{"formula": "zinc-blende GaAs", "sg": "F-43m", "case": "As on Ga's site next to B on Ga's site, charge +1, spin 1/2, about Cs symmetry, nucleus: As with 1 B at 2.14 Å and 3 Ga at 2.49 Å, 3.43 Å from the atom with the most spin", "xc": "DFT-HSE06", "remark": "the isotropic part lacks core polarization; in a test radical the isotropic part was over 25% off the all-electron value", "⁷⁵As isotropic hyperfine coupling constant a_iso [MHz]": 90.1, "⁷⁵As dipolar hyperfine coupling A_dip (A∥ = A_iso + 2A_dip) [MHz]": 5.79}
{"formula": "4H-SiC", "case": "As incorporated on the Si sublattice complexed with vanadium incorporated on the Si sublattice, 4H polytype, charge +1, spin 1/2, on the hexagonal site of Si and the quasi-cubic site of Si, about Cs symmetry, nucleus: As with 4 C at 1.91 to 1.93 Å, part of the defect, 3.17 Å from the atom with the most spin", "xc": "DFT-HSE06", "remark": "the isotropic part lacks core polarization; in a test radical the isotropic part was over 25% off the all-electron value", "⁷⁵As isotropic hyperfine coupling constant a_iso [MHz]": 123, "⁷⁵As dipolar hyperfine coupling A_dip (A∥ = A_iso + 2A_dip) [MHz]": 6.73}
{"formula": "cubic C", "sg": "Fd-3m, cubic", "case": "As–C defect pair (As_C–C_i), charge +2, spin 1/2, about Cs symmetry, nucleus: As with 4 C at 1.78 to 1.82 Å, part of the defect, 2.35 Å from the atom with the most spin", "xc": "PBEsol on HSE06 geometries", "remark": "the isotropic part lacks core polarization; in a test radical the isotropic part was over 25% off the all-electron value", "⁷⁵As isotropic hyperfine coupling constant a_iso [MHz]": -13.3, "⁷⁵As dipolar hyperfine coupling A_dip (A∥ = A_iso + 2A_dip) [MHz]": -1.53}